CH2CHCHC(a) → CHCHCHC(a) + H(a) on the Al-terminated (100) face of RuAl | rev-vdW-DF2 (remark: this method missed its lab check) | activation barrier relative to the adsorbed reactant: 1.22 eV
silicon carbide (space group No. 186), (2,3) stacking fault on (0001), 6H polytype, Zhdanov symbol read in the direction of the Si-terminated face | r2SCAN meta-GGA | dilatation normal to the fault plane: 0.002 angstrom | change in electron potential energy across the fault in the direction of the cation face: 0.045 eV
wurtzite AlN doped with 16.7% La on the cation sites, with the dopants aligned in continuous columns along the c axis, stress-free Al40La8N48 supercell, coherent polarization reversal via the layered hexagonal structure | DFT-LDA (remark: not checked against measurements) | barrier height for polarization switching: 295.0 meV per formula unit | energy offset of the reversed-polarization state from the starting state, without dopant migration: -0.2 meV per formula unit | ½ΔP on switching, c-axis component: 122.1 μC/cm²
NH2/NH-terminated β-Si3N4(0001) (6.0 NH2 nm⁻², 6.0 NH nm⁻²), reaction N-H* + CoCp2 → N-Co(C5H5)* + CpH (first ligand exchange), slab model with a 1.50 nm² lateral cell | transition-state theory on HSE06-D3(BJ)//r²SCAN+rVV10 with a ωB97M-V cluster correction (remark: r2SCAN+rVV10 missed its lab check on barriers; a spin crossing wasn't calculated; its electronic state is in doubt) | common logarithm of the rate constant in s⁻¹ for the adsorbed reactant to cross the barrier at 100 °C: -16.3 | common logarithm of the rate constant in s⁻¹ for the adsorbed reactant to cross the barrier at 200 °C: -10.3 | common logarithm of the rate constant in s⁻¹ for the adsorbed reactant to cross the barrier at 300 °C: -6.4 | common logarithm of the rate constant in s⁻¹ for the adsorbed reactant to cross the barrier at 400 °C: -3.6
gas-phase reaction NbEt5 → NbEt4 + Et | CCSD(T)//PBE0-D3(BJ) (remark: not checked against measurements) | BDE_298: 196.4 kJ mol⁻¹
initially bare Al(111), after adsorbing 7.3 Cl per nm², reaction HCl(g) → Cl(surface) + 1/2 H2(g), 0.83 nm² cell | rev-vdW-DF2//r²SCAN+rVV10 (remark: r2SCAN+rVV10 missed its lab check; a rebuilt layer, which a real surface needn't reach) | cumulative average reaction energy up to this coverage, starting from zero: -1.35 eV
monoclinic zirconia, As-on-O substitution (As_O), charge +2, spin 1/2, on the O site with 3 Zr at a mean 2.09 Å, about C1 symmetry, nucleus: Zr with 6 O at 2.03 to 2.34 Å and 1 As at 2.86 Å, 2.86 Å from the atom with the most spin | PBEsol on HSE06 geometries (remark: this charge is never the stable one; the isotropic part is numerically unsure by about 3 MHz; the isotropic part lacks core polarization) | ⁹¹Zr isotropic hyperfine coupling constant: -36.5 MHz
reaction [Ni(NH3)3(H2O)3]²⁺ ⇌ [Ni(NH3)3(OH)(H2O)2]⁺ + H⁺ in aqueous solution | r²SCAN-D4/SMD//B3LYP-D4 with no outer waters and a literature proton hydration energy (remark: the same calculation in ωB97M-V/SMD missed its lab check; the method's mean absolute error on like measurements is 4.0 log units) | pK_a at 25 °C: 13.0
Mg-Hf co-doped wurtzite AlN with 16.7% Mg and 16.7% Hf on the cation sites, (0001)-oriented film at -1% biaxial strain, single Al32Mg8Hf8N48 special quasirandom structure, monodomain | DFT (PBEsol) (remark: not checked against measurements) | C11: 301 GPa | C12: 143 GPa | C13: 120 GPa | C33: 236 GPa | C44: 86 GPa
a-In–Ga–Zn–O with cation ratio In:Ga:Zn = 2:1:2, Zn atom (bonded to 4 O at 1.92 to 2.06 Å), no defects, quench #3 | HSE06 on r²SCAN geometries (remark: such values missed their lab check; a learned potential made the glass) | C_Q (e²qQ/h) of ⁶⁷Zn: 20.1 MHz
H/Si(100)-(2×1) (1 ML, one H per dimer atom), surface Si atom (bonded to H and 2 Si, and to Ge of the adsorbate; level with the adsorbate-free surface's top heavy atom) beside reacted GeCl4 (split into Cl3Ge (on Si) and Cl (on Si)), adsorbed at a surface density of 0.85 × 10¹⁴ per cm² | r²SCAN ΔSCF on r²SCAN+rVV10 geometries (remark: its lab check passed, but had no case like this; other products may be lower) | Si 2p3/2 core-level binding energy (CLBE, from the surface's pre-adsorption vacuum level, aligned to one measured peak): 104.39 eV | Si 2p3/2 BE shift from the substrate signal: 0.54 eV | initial-state component of the Si 2p3/2 binding energy shift with respect to the substrate line: 0.33 eV | final-state contribution to the Si 2p3/2 core-level shift relative to the substrate peak: 0.21 eV
the aqueous cleavage of the Si-N bond of Si(NH2)3-N(SiH3)2 (a cluster model of silicon nitride) by HF2⁻ with NH4⁺, 3 further explicit waters, etchant at 1 mol/L, its parts already together, associative path | r²SCAN-D4/SMD//B3LYP-D4 (remark: this method missed its lab check; the change with temperature is unreliable; probably overstates the barrier, as another protonated group would leave first; a lower path may exist; ωB97M-V's Si-N barriers are far below those from measured etch rates) | log10 k (Eyring, per bond, k in s⁻¹, 80 °C, 1 M preassociated etchant): -1.1